Crystal & Space group & Theory & Density of states within about 0.4 eV of the Fermi energy [states/eV per atom] & Spin polarisation in the vicinity of the Fermi level [%] & Maximum spin magnetic moment on a single atom [μB] \\
\hline
Cr5Te8 & P-3m1 & PW91 & 0.432 & 66.01 & 2.922 \\